Within PBEsol, an In_Sn center in ilmenite-type SnMgO₃ [R3̄, rhombohedral] (1 out of 8) is found to have a cell parameter a of 5.289 angstrom, a lattice constant c of 14.12 angstrom, an average distance from the dopant site to its 6 nearest neighbors of 2.168 angstrom and a ΔV_atom/V_atom of 0.478 %.

A sheet of WMoS2Se2 [Cm] (1 layer) was studied in PBE+D3(BJ), where its CBM effective mass equals 0.48 m_0.

a (112̄0)-oriented MnCdS₂ surface [R3m, rhombohedral] (4.1 Å thick film) was studied in PBE (remark: not the ground state), where its magnetic moment per atom equals 1.25 μ_B/atom.

Within vdW-DF-C09, Ga2AlAs3 [Imm2] is found to have a calculated band gap of 0.71 eV.

Within PBE+D3(BJ), BiSbSTe₂ [R3m, rhombohedral] is found to have a mean atomic volume of 29.5 Å³ per atom.

a (100)-oriented alpha-cristobalite-like CO₂ surface (10.2 Å thick film) was studied in HSE03, where its conduction band minimum below the vacuum level equals 3.69 eV.

a (112̄0)-oriented AlInN₂ surface [P3m1, trigonal] (5.0 Å thick film) was studied in revPBE+D3(BJ), where its E_vac − E_VBM equals 5.03 eV.

Bi substituting for Sb in pyrargyrite Ag3SbS3 [R3c] (1 in 4) was studied in mBJ, where its calculated max. energy gap near E_F equals 0.981 eV and its calculated HOMO-LUMO gap equals 0.981 eV. As measured, undoped Ag3SbS3 (R3c) has a band gap of 1.77 eV (single crystal, thermal gap from intrinsic conductivity, conductivity vs temperature).

Within PBE, the (11-20) surface of ZrSiC2 [P63mc] (6.7 Å film) is found to have an E_vac − E_VBM of 3.54 eV.

A neutral Irᵢ center in Ir (27-atom host supercell, chemical potentials taken from the elemental phases) was studied in GFN1-xTB (tight binding), where its ΔE_f equals 4.99 eV.

A two-dimensional (2D) nanosheet of Sn₂HfS₅Se [Cm, monoclinic] (1 monolayer) was studied in HSE06@PBE, where its calculated E_g^dir equals 2.086 eV.

Within LDA, a neutral W_Te center (site 2 of 3) in W₄Se₅Te₃ [Pm, monoclinic] (24-atom host supercell, chemical potentials taken from the elemental phases) (remark: doubtful: it includes the strain energy of another functional's geometry) is found to have a ΔE_f of 5.06 eV.

Within PBE, a (0001)-oriented Ni₉PtFe₂ surface [P3̄m1, trigonal] (18.6 Å thick film) is found to have an electronic DOS in a window of about ±0.2 eV centered on the Fermi energy of 1.145 states/eV per atom, a DOS spin polarization near E_F of -64.97 % and a maximum atom-resolved spin moment of 3.071 μB.

Within PBE, a thin (010)-oriented layer of PtTiSi₂ (approximately 9 Å thick, indexed in the unit cell of the ordered structure) is found to have a cell parameter a of 3.842 angstrom, a unit-cell parameter b of 6.655 angstrom, a mean nearest-neighbor separation of 2.427 angstrom and a vertical height h between the lowest and highest atoms of 8.855 angstrom.

Within PBEsol, a B_C center (site 2 of 2) in Si₂CGe [P3m1, trigonal] (x_B = 12.5%) is found to have an electronic DOS in a window of about ±0.4 eV centered on the Fermi energy of 0.159 states/eV per atom.

PbSnO2 [Pmm2] was studied in HSE06, where its calculated E_g^dir equals 2.476 eV.

Within PBE, the (110) surface of BaMg2N2 [P2/m] (8.0 Å film) is found to have an electronic DOS in a window of about ±0.2 eV centered on the Fermi energy of 0.187 states/eV per atom.

Within SCAN, N substituting for O (site 2 of 4) in Ba3Hf2SnO9 [P4/mmm] (11.1% N) is found to have a net spin magnetisation per cell of 1 μB and a maximum atom-resolved spin moment of 0.605 μB.

A neutral V_Mg center (site 3 of 3) in Zn₅Mg₃O₈ [Pm, monoclinic] (32-atom host supercell, chemical potentials taken from the elemental phases) was studied in PBE, where its ΔE_f equals 7.93 eV.

Within r2SCAN, the (110) surface of PtNi4Al5 [P4/mmm] (4.1 Å film) (remark: doubtful: it includes the strain energy of another functional's geometry) is found to have a surface formation energy of 1.71 J/m2.

Mo8MnCoPt2Ni4 [I4/mmm] was studied in BLYP (remark: doubtful: it includes the strain energy of another functional's geometry), where its formation energy referenced to the P4/mmm phases of Mo₄CoPtNi₂ and Mo₄MnPtNi₂ equals -2.335 meV per atom.

A Cr_Mo center (site 1 of 3) in Mo₃WS₂Se₆ [Cm, monoclinic] (1 out of 6) was studied in r²SCAN+rVV10 (remark: doubtful: it includes the strain energy of another functional's geometry), where its substitution energy E_sub equals 1.14 eV.

Within PBE+D3(BJ), Sn₅MgO₆ [Pm, monoclinic] is found to have a CBM effective mass of 0.39 m_0.

GeSiO₄ [P2₁/c, monoclinic] was studied in PBEsol, where its hole conductivity effective mass (directional harmonic mean) equals 1.262 m_0.